First-principles data

formula & case & theory & remark & result \\
\hline
dissociation of adsorbed Al(CH3)2Cl into adsorbed Al(CH3)Cl and CH3 on the Al/Ni-terminated NiAl(110) surface bearing 1.2 N,N'-diisopropylacetamidinate (iPr-amd) per nm² & 1.64 nm² cell, iPr-amd: N,N'-diisopropylacetamidinate & harmonic transition-state theory on RPBE//rev-vdW-DF2 & the barrier may be too high, as the path starts above the reactants' lowest state; the saddle has no imaginary mode on a rigid slab; may be too fast, as any rise to the separated fragments isn't counted & decadic logarithm of the reactive sticking coefficient at 300 °C in the absence of blocking by the layer -18.4 \\
(CH3)2NNH2(ads) → N(CH3)2(ads) + NH2(ads) on Cp-precovered Ir(111) (1.9 (Cp) per nm²) & 1.61 nm² cell & harmonic transition-state theory on r²SCAN+rVV10//rev-vdW-DF2 & the same calculation in rev-vdW-DF2 missed its lab check on clean surfaces' barriers; the layer has a lower arrangement that the search missed; any barrier to entering the layer is left out; may be too fast, as any rise to the separated fragments isn't counted & decadic logarithm of the reactive sticking coefficient at 300 °C in the absence of blocking by the layer 0.0 \\
surface reaction ScI3(ads) → ScI2(ads) + I(ads) on Al/Sc-terminated Al3Sc(111) initially covered with CH3CH(CH2)CH3 at 3.4 per nm² & 1.16 nm² cell & harmonic transition-state theory on optB88-vdW//rev-vdW-DF2 & the same calculation in rev-vdW-DF2 missed its lab check on clean surfaces' barriers; the barrier may be too high, as the path starts above the reactants' lowest state; the saddle has no imaginary mode on a rigid slab; the layer rearranges into a higher form than its reference, and a lower one may exist; any barrier to entering the layer is left out; may be too fast, as any rise to the separated fragments isn't counted & decadic logarithm of the reactive sticking coefficient at 300 °C in the absence of blocking by the layer -0.2 \\
reaction Rh(C2H4)2(acac)* → Rh(C2H4)(acac)* + C2H4* on Rh(111) precovered with 7.6 CO per nm² & 1.57 nm² cell, acac: acetylacetonate & harmonic transition-state theory on optB88-vdW//rev-vdW-DF2 & the same calculation in rev-vdW-DF2 missed its lab check on clean surfaces' barriers; the barrier may be far too high, as the path may not begin at the reactant's lowest pose; a lower path may have been missed; any barrier to entering the layer is left out; no saddle was found on the path; may be too fast, as any rise to the separated fragments isn't counted & decadic logarithm of the reactive sticking coefficient at 300 °C in the absence of blocking by the layer 0.0 \\
the reaction Mo(N(CH3)2)4* → Mo(N(CH3)2)3* + N(CH3)2* on Mo(110) precovered with 11.4 Si per nm² & 1.75 nm² cell & harmonic transition-state theory on optB88-vdW//rev-vdW-DF2 & the same calculation in rev-vdW-DF2 missed its lab check on clean surfaces' barriers; the surface itself rearranges; DFT didn't follow the whole path; may be too fast, as any rise to the separated fragments isn't counted & reactive sticking coefficient at 300 °C (log10) 0.0 \\
surface reaction SiHCl3_ad → SiCl3_ad + H_ad on Si-terminated NbSi2(10-12) in the presence of 5.2 coadsorbed I per nm² & 1.53 nm² cell & harmonic transition-state theory on optB88-vdW//rev-vdW-DF2 & the same calculation in rev-vdW-DF2 missed its lab check on clean surfaces' barriers; may be too fast, as any rise to the separated fragments isn't counted & decadic logarithm of the reactive sticking coefficient at 300 °C in the absence of blocking by the layer -6.4 \\
the reaction SiH3Cl* → SiH3* + Cl* on Si-terminated TaSi2(10-12) precovered with 6.5 I per nm² & 1.53 nm² cell & harmonic transition-state theory on optB88-vdW//rev-vdW-DF2 & the same calculation in rev-vdW-DF2 missed its lab check on clean surfaces' barriers; the barrier may be far too high, as the path may not begin at the reactant's lowest pose; the surface itself rearranges; the search may have missed a lower arrangement of the layer & decadic logarithm of the reactive sticking coefficient at 300 °C in the absence of blocking by the layer -18.3 \\
the reaction (CH3)2NNH2* → CH3N(CH2)NH2* + H* on Ru(0001) precovered with 1.3 hfac per nm² & 1.59 nm² cell, hfac: hexafluoroacetylacetonate & harmonic transition-state theory on r²SCAN+rVV10//rev-vdW-DF2 & the same calculation in rev-vdW-DF2 missed its lab check on clean surfaces' barriers; any barrier to entering the layer is left out; may be too fast, as any rise to the separated fragments isn't counted & decadic logarithm of the reactive sticking coefficient at 300 °C in the absence of blocking by the layer 0.0 \\
the reaction Mo((CH3)3CN)2(N(CH3)2)2* → Mo((CH3)3CN)2(N(CH3)2)* + N(CH3)2* on Si-terminated tetragonal MoSi2(112) precovered with 2.4 N(CH3)2 per nm² & 1.65 nm² cell & harmonic transition-state theory on RPBE//rev-vdW-DF2 & the surface itself rearranges; the layer rearranges into a higher form than its reference, and a lower one may exist; may be too fast, as any rise to the separated fragments isn't counted & decadic logarithm of the reactive sticking coefficient at 300 °C in the absence of blocking by the layer -40.6 \\
the reaction SiH3CH3* → CH3* + SiH3* on Si-terminated MnP-type RhSi(011) (axes b < a < c) precovered with 10.1 F per nm² & 1.58 nm² cell & harmonic transition-state theory on rev-vdW-DF2 & this method missed its lab check on clean surfaces' barriers; the layer has a lower arrangement that the search missed; the saddle has no imaginary mode on a rigid slab; the surface itself rearranges; counts from the reactant's rearranged layer; the top may be too high, as its layer is in a higher form than the reactant's; may include a further rebuilding of the surface & decadic logarithm of the reactive sticking coefficient at 300 °C in the absence of blocking by the layer -13.4 \\
the reaction Si3H8* → SiH3SiHSiH3* + H* on Si-terminated PtSi(011) (axes b < a < c) precovered with 5.1 F per nm² & 1.58 nm² cell & harmonic transition-state theory on optB88-vdW//rev-vdW-DF2 & the same calculation in rev-vdW-DF2 missed its lab check on clean surfaces' barriers; any barrier to entering the layer is left out & decadic logarithm of the reactive sticking coefficient at 300 °C in the absence of blocking by the layer -3.4 \\
the reaction SiH3N(CH3)2* → N(CH3)2* + SiH3* on Si-terminated IrSi(011) (axes b < a < c) precovered with 3.8 N(CH3)2 per nm² & 1.57 nm² cell & harmonic transition-state theory on rev-vdW-DF2 & this method missed its lab check on clean surfaces' barriers; the layer rearranges into a higher form than its reference, and a lower one may exist; any barrier to entering the layer is left out; only an estimate, as no saddle converged; may be too fast, as any rise to the separated fragments isn't counted & decadic logarithm of the reactive sticking coefficient at 300 °C in the absence of blocking by the layer -4.8 \\
NiCl2(ads) → NiCl(ads) + Cl(ads) on Ni-terminated δ-Ni2Si(100) (axes b < a < c), O-precovered at 9.6 nm⁻² & 1.05 nm² cell & harmonic transition-state theory on rev-vdW-DF2 & this method missed its lab check on clean surfaces' barriers; the layer has a lower arrangement that the search missed; the barrier may be too high, as the path starts above the reactants' lowest state; the surface itself rearranges; the layer rearranges into a higher form than its reference, and a lower one may exist; may include a further rebuilding of the surface; the saddle is mainly another motion than the bond's breaking & decadic logarithm of the reactive sticking coefficient at 300 °C in the absence of blocking by the layer 0.0 \\
the reaction SiHCl3* → SiCl3* + H* on Si-terminated Mo3Si(110) precovered with 11.8 N per nm² & 1.35 nm² cell & harmonic transition-state theory on RPBE//rev-vdW-DF2 & the layer has a lower arrangement that the search missed; the surface itself rearranges; counts from the reactant's rearranged layer; may include a further rebuilding of the surface & decadic logarithm of the reactive sticking coefficient at 300 °C in the absence of blocking by the layer -11.0 \\
reaction Cu(hfac)(cod)* → Cu(cyclo[CH2CH2CHCHCH2CHCHCH])(hfac)* + H* on Al-terminated θ-CuAl2(001) precovered with 21.9 Cu per nm² & 1.83 nm² cell, cod: 1,5-cyclooctadiene, hfac: hexafluoroacetylacetonate & harmonic transition-state theory on RPBE//rev-vdW-DF2 & the barrier may be far too high, as the path may not begin at the reactant's lowest pose; counts from the reactant's rearranged layer; the top may be too high, as its layer is in a higher form than the reactant's; the layer is metastable; may be too fast, as any rise to the separated fragments isn't counted & reactive sticking coefficient at 300 °C (log10) -14.8 \\
elementary step Co(CO)3(NO)* → Co(CO)3* + NO* on CoSi(100) (Co/Si termination) precovered with 3.4 CO per nm² & 1.17 nm² cell & harmonic transition-state theory on rev-vdW-DF2 & this method missed its lab check on clean surfaces' barriers; the barrier may be too high, as the path starts above the reactants' lowest state; may be too fast, as any rise to the separated fragments isn't counted & decadic logarithm of the reactive sticking coefficient at 300 °C in the absence of blocking by the layer 0.0 \\
surface reaction SiHCl3(ads) → SiHCl2(ads) + Cl(ads) on Ni/Si-terminated NiSi(111) initially covered with CO at 8.6 per nm² & 1.16 nm² cell & harmonic transition-state theory on optB88-vdW//rev-vdW-DF2 & the same calculation in rev-vdW-DF2 missed its lab check on clean surfaces' barriers; the barrier may be too high, as the path starts above the reactants' lowest state; the surface itself rearranges; the layer rearranges into a higher form than its reference, and a lower one may exist; further bonds break past the saddle & decadic logarithm of the reactive sticking coefficient at 300 °C in the absence of blocking by the layer -20.2 \\
reaction Ru(dmbd)(CO)3* → Ru(CO)3* + dmbd* on Al-terminated RuAl(100) precovered with 1.9 CH3CH(CH2)CH3 per nm² & 1.61 nm² cell, dmbd: 2,3-dimethylbutadiene & harmonic transition-state theory on optB88-vdW//rev-vdW-DF2 & the same calculation in rev-vdW-DF2 missed its lab check on clean surfaces' barriers; any barrier to entering the layer is left out; DFT didn't follow the whole path; may be too fast, as any rise to the separated fragments isn't counted & decadic logarithm of the reactive sticking coefficient at 300 °C in the absence of blocking by the layer 0.0 \\